First-principles data

Crystal  Case  Method  Remark  Result
gas-phase reaction CoI(CO)4 → CoI(CO)3 + CO  -  a collision-limit estimate on ωB97M-V//PBE0-D3(BJ)  not checked against measurements; unsure, as CCSD(T) disagrees; a ground state's spin is unsure; at the collision or kT/h limit  log10 of an upper bound on the high-pressure rate constant in s⁻¹ (200 °C) 13.0; log10 of an upper bound on the high-pressure rate constant in s⁻¹ (300 °C) 13.1; log10 of an upper bound on the high-pressure rate constant in s⁻¹ (400 °C) 13.1
gas-phase reaction PMeCl2 → PCl2 + Me  -  a collision-limit estimate on ωB97M-V//PBE0-D3(BJ)  not checked against measurements  log10 of an upper bound on the high-pressure rate constant in s⁻¹ (200 °C) -14.6; log10 of an upper bound on the high-pressure rate constant in s⁻¹ (300 °C) -8.9; log10 of an upper bound on the high-pressure rate constant in s⁻¹ (400 °C) -4.9
gas-phase reaction YCl2(OtBu) → YCl2 + OtBu  -  a collision-limit estimate on ωB97M-V//PBE0-D3(BJ)  not checked against measurements  log10 of an upper bound on the high-pressure rate constant in s⁻¹ (200 °C) -37.1; log10 of an upper bound on the high-pressure rate constant in s⁻¹ (300 °C) -27.4; log10 of an upper bound on the high-pressure rate constant in s⁻¹ (400 °C) -20.5
gas-phase reaction Zr(OMe)4(PMe3) → Zr(OMe)4 + PMe3  -  a collision-limit estimate on ωB97M-V//PBE0-D3(BJ)  not checked against measurements  log10 of an upper bound on the high-pressure rate constant in s⁻¹ (200 °C) 12.6
the gas-phase reaction TeCl(NH2) → TeCl + NH2  -  a collision-limit estimate on CCSD(T)//PBE0-D3(BJ)  not checked against measurements; spin-orbit coupling is treated only roughly  log10 of an upper bound on the high-pressure rate constant in s⁻¹ (200 °C) -8.1; log10 of an upper bound on the high-pressure rate constant in s⁻¹ (300 °C) -3.7; log10 of an upper bound on the high-pressure rate constant in s⁻¹ (400 °C) -0.6
gas-phase reaction ZnH(SiH3) → ZnH + SiH3  -  a collision-limit estimate on ωB97M(2)//PBE0-D3(BJ)  not checked against measurements  log10 of an upper bound on the high-pressure rate constant in s⁻¹ (200 °C) -14.6; log10 of an upper bound on the high-pressure rate constant in s⁻¹ (300 °C) -9.1; log10 of an upper bound on the high-pressure rate constant in s⁻¹ (400 °C) -5.2
gas-phase reaction Ga(MeCp)3 → Ga(MeCp)2 + MeCp  -  a collision-limit estimate on PBE0-D3(BJ)  not checked against measurements  log10 of an upper bound on the high-pressure rate constant in s⁻¹ (200 °C) -5.1; log10 of an upper bound on the high-pressure rate constant in s⁻¹ (300 °C) -0.5; log10 of an upper bound on the high-pressure rate constant in s⁻¹ (400 °C) 2.8
the gas-phase reaction IrCp(CO)(py) → IrCp(CO) + pyridine  py: pyridine  a collision-limit estimate on CCSD(T)//PBE0-D3(BJ)  not checked against measurements; a ground state's spin is unsure  log10 of an upper bound on the high-pressure rate constant in s⁻¹ (200 °C) -1.1; log10 of an upper bound on the high-pressure rate constant in s⁻¹ (300 °C) 2.5; log10 of an upper bound on the high-pressure rate constant in s⁻¹ (400 °C) 5.0
gas-phase reaction ZnCl(OAc) → ZnCl + OAc  -  a collision-limit estimate on ωB97M(2)//PBE0-D3(BJ)  not checked against measurements  log10 of an upper bound on the high-pressure rate constant in s⁻¹ (200 °C) -29.0; log10 of an upper bound on the high-pressure rate constant in s⁻¹ (300 °C) -20.7; log10 of an upper bound on the high-pressure rate constant in s⁻¹ (400 °C) -14.8
gas-phase reaction GeCl3(OMe) → GeCl2(OMe) + Cl  -  a collision-limit estimate on CCSD(T)//PBE0-D3(BJ)  not checked against measurements  log10 of an upper bound on the high-pressure rate constant in s⁻¹ (200 °C) -24.6; log10 of an upper bound on the high-pressure rate constant in s⁻¹ (300 °C) -17.3; log10 of an upper bound on the high-pressure rate constant in s⁻¹ (400 °C) -12.1
gas-phase reaction ScCp2(OMe) → ScCp2 + OMe  -  a collision-limit estimate on ωB97M-V//PBE0-D3(BJ)  not checked against measurements; unsure, as CCSD(T) disagrees  log10 of an upper bound on the high-pressure rate constant in s⁻¹ (200 °C) -28.1; log10 of an upper bound on the high-pressure rate constant in s⁻¹ (300 °C) -19.9; log10 of an upper bound on the high-pressure rate constant in s⁻¹ (400 °C) -14.1
gas-phase reaction YCp2(SH) → YCp2 + SH  -  a collision-limit estimate on r²SCAN-D4//PBE0-D3(BJ)  not checked against measurements  log10 of an upper bound on the high-pressure rate constant in s⁻¹ (200 °C) -27.7; log10 of an upper bound on the high-pressure rate constant in s⁻¹ (300 °C) -19.8; log10 of an upper bound on the high-pressure rate constant in s⁻¹ (400 °C) -14.3
gas-phase reaction [Re(CO)5]2 → 2 Re(CO)5  -  a collision-limit estimate on CCSD(T)//PBE0-D3(BJ)  not checked against measurements; the dimer is a loose pair  log10 of an upper bound on the high-pressure rate constant in s⁻¹ (200 °C) -7.8; log10 of an upper bound on the high-pressure rate constant in s⁻¹ (300 °C) -2.8; log10 of an upper bound on the high-pressure rate constant in s⁻¹ (400 °C) 0.8
gas-phase reaction In(NMe2)(OiPr)2 → In(NMe2)(OiPr) + OiPr  -  a collision-limit estimate on ωB97M-V//PBE0-D3(BJ)  not checked against measurements  log10 of an upper bound on the high-pressure rate constant in s⁻¹ (200 °C) -13.6; log10 of an upper bound on the high-pressure rate constant in s⁻¹ (300 °C) -7.6; log10 of an upper bound on the high-pressure rate constant in s⁻¹ (400 °C) -3.4
the gas-phase reaction WF2(OH)4 → WF2(OH)3 + OH  -  a collision-limit estimate on PBE0-D3(BJ)  not checked against measurements  log10 of an upper bound on the high-pressure rate constant in s⁻¹ (200 °C) -19.8; log10 of an upper bound on the high-pressure rate constant in s⁻¹ (300 °C) -13.2; log10 of an upper bound on the high-pressure rate constant in s⁻¹ (400 °C) -8.6
gas-phase reaction [AlBr3]2 → 2 AlBr3  -  a collision-limit estimate on CCSD(T)//PBE0-D3(BJ)  not checked against measurements  log10 of an upper bound on the high-pressure rate constant in s⁻¹ (200 °C) 5.9; log10 of an upper bound on the high-pressure rate constant in s⁻¹ (300 °C) 8.2; log10 of an upper bound on the high-pressure rate constant in s⁻¹ (400 °C) 9.8